With r²SCAN, we obtain for WAu3 intermetallic (space group Pmmn, #59) an average DOS within approximately ±0.4 eV of the Fermi level of 0.951 states/eV per atom, a modulus of rigidity (Hill average) of 48.99 GPa, a Hill Young's modulus EH of 135.8 GPa, an isotropic Poisson ratio (VRH) of 0.386, an isotropic aggregate VP of 3.726 km s⁻¹ and a S-wave velocity of the polycrystalline material of 1.604 km s⁻¹.
With MS1, we obtain for Kr (space group Fm-3m) (at 4 GPa) a CBM effective mass of 0.40 m0. In experiments on Kr (solid, Fm-3m) at ambient pressure, the electron mass is 0.5 m_e (from Wannier series of methyl iodide impurity, impurity absorption spectra).